formula & symmetry & method & field gradient Vzz (Tl) [×10²¹ V/m²] & field gradient's asymmetry (Tl) & field gradient Vzz (Ca) [×10²¹ V/m²] & field gradient's asymmetry (Ca) & quadrupole coupling size (Ca) [MHz] & highest NQR line (Ca) [MHz] \\
\hline
TlCaO2Br & P21/m & r²SCAN & -49.2 & 0.49 & 3.43 & 0.30 & 3.38 & 0.719 \\